First-principles data

Q: What does DFT (PBEsol) give for W3TiS4Se4 (P-6m2)?
A: The average DOS within approximately ±0.4 eV of the Fermi level is 0.226 states/eV per atom.

Task: estimate the DFT (PBE) result for WVO4 (Cmmm) (-2% strain applied along the [100] axis).
Answer: average DOS within approximately ±0.4 eV of the Fermi level 0.525 states/eV per atom and highest spin magnetic moment among all atomic sites 1.643 μ_B

Task: estimate the r2SCAN+SOC result for Ge5C7 (P3m1) (-2% biaxial strain parallel to (0001)).
Answer: average DOS within approximately ±0.4 eV of the Fermi level 0.138 states/eV per atom

Q: What does DFT (PBEsol) give for Pb3Sn2HgS6 (P4mm) (pressure: 0.5 GPa)?
A: The average DOS within approximately ±0.4 eV of the Fermi level is 0.187 states/eV per atom.

Q: What does DFT (PBE) give for Hf3Al3C5 (P63/mmc)?
A: The average DOS within approximately ±0.4 eV of the Fermi level is 0.079 states/eV per atom.

Task: estimate the DFT (r2SCAN) result for Ti3Cu2Al (Pmmn) (+1.6% strain applied along the [010] axis).
Answer: average DOS within approximately ±0.4 eV of the Fermi level 0.523 states/eV per atom

Q: What does DFT (PBEsol) give for VTaO4 (I41md) (-2% biaxial strain parallel to (001))?
A: The average DOS within approximately ±0.4 eV of the Fermi level is 0.360 states/eV per atom, the spin polarisation in the vicinity of the Fermi level is 93.48 %, the highest spin magnetic moment among all atomic sites is 1.744 μ_B, the strain energy is 11.56 meV per atom and the mean in-plane stress (negative in compression) is -8.251 GPa.

Task: estimate the DFT (PBE) result for Sc2Ba2CuO6 (I4/mmm).
Answer: average DOS within approximately ±0.4 eV of the Fermi level 0.111 states/eV per atom

Task: estimate the DFT (PBE) result for ordered Hf0.25Ti0.75Si (P21/m) (P21/m-ordered, unlike-pair fraction 30%).
Answer: average DOS within approximately ±0.4 eV of the Fermi level 0.401 states/eV per atom

Task: estimate the WC result for TiVO4 (P21/c) (-1.5% biaxial strain parallel to (001)).
Answer: average DOS within approximately ±0.4 eV of the Fermi level 0.420 states/eV per atom, spin polarisation in the vicinity of the Fermi level 90.35 % and highest spin magnetic moment among all atomic sites 0.918 μ_B

Task: estimate the vdW-DF-C09 result for VW2NbS8 (Pmm2) (remark: doubtful).
Answer: average DOS within approximately ±0.4 eV of the Fermi level 0.443 states/eV per atom and highest spin magnetic moment among all atomic sites 0.014 μ_B

Q: What does revPBE give for Ba2LaFe3O9 (P-3m1)?
A: The average DOS within approximately ±0.4 eV of the Fermi level is 0.292 states/eV per atom, the spin polarisation in the vicinity of the Fermi level is -39.14 % and the highest spin magnetic moment among all atomic sites is 2.853 μ_B.